We ran HSE06 + spin-orbit coupling on In0.625Al0.3125Ga0.0625As/In0.4375Al0.5625As0.4375P0.5625 on InP(001) and found that its electron barrier from the first layer into the second is 0.440 eV, its hole barrier from the first layer into the second is 0.301 eV, its theoretical first layer's gap is 1.03 eV and its theoretical second layer's gap is 1.77 eV.

We ran a dielectric-dependent hybrid + spin-orbit coupling on the SrHfO₃/CaHfO₃ heterojunction, coherently strained to (001)-oriented KTaO₃ (remark: this method failed a lab check: barrier for electrons) and found that its electron barrier from the first layer into the second is 0.443 eV.

We ran a dielectric-dependent hybrid + spin-orbit coupling on the Ca₀.₅Ba₀.₅HfO₃/KTaO₃ heterojunction, coherently strained to (001)-oriented BaTiO₃ (remark: this method failed a lab check: barrier for electrons) and found that its electron barrier from the first layer into the second is -1.98 eV.

We ran HSE06 + spin-orbit coupling on the Cd₀.₅Hg₀.₅S/ZnTe heterojunction, coherently strained to (001)-oriented InP and found that its electron barrier from the first layer into the second is 2.01 eV, its hole barrier from the first layer into the second is -1.15 eV, its theoretical first layer's gap is 1.16 eV and its theoretical second layer's gap is 2.02 eV.

We ran HSE06 + spin-orbit coupling on Si0.375Ge0.625/Si0.5Ge0.5 on Si(001) and found that its electron barrier from the first layer into the second is -0.0468 eV, its hole barrier from the first layer into the second is 0.135 eV, its theoretical first layer's gap is 0.693 eV and its theoretical second layer's gap is 0.781 eV.

When the In₀.₁₈₇₅Al₀.₁₂₅Ga₀.₆₈₇₅As/In₀.₃₁₂₅Ga₀.₆₈₇₅As₀.₈₁₂₅P₀.₁₈₇₅ heterojunction, coherently strained to (001)-oriented GaAs is calculated with HSE06 + spin-orbit coupling, the electron barrier from the first layer into the second is -0.120 eV, the hole barrier from the first layer into the second is -0.0171 eV, the theoretical first layer's gap is 1.23 eV and the theoretical second layer's gap is 1.09 eV.

When the In₀.₉₃₇₅Ga₀.₀₆₂₅As₀.₆₈₇₅P₀.₃₁₂₅/In₀.₆₈₇₅Ga₀.₃₁₂₅As₀.₆₈₇₅P₀.₃₁₂₅ heterojunction, coherently strained to (001)-oriented InP is calculated with HSE06 + spin-orbit coupling, the electron barrier from the first layer into the second is 0.0578 eV, the hole barrier from the first layer into the second is 0.0812 eV, the theoretical first layer's gap is 0.653 eV and the theoretical second layer's gap is 0.792 eV.

When the SrSn0.5Hf0.5O3/Pb0.5Sr0.5HfO3 heterojunction, coherently strained to (001)-oriented Pb0.5Sr0.5HfO3 is calculated with a dielectric-dependent hybrid + spin-orbit coupling (remark: this method failed a lab check: barrier for electrons), the electron barrier from the first layer into the second is -0.998 eV.